CuGaI4 (I-4) (+0.75% biaxial strain in the (001) plane) was studied in HSEsol, where its computed Eg equals 2.79 eV.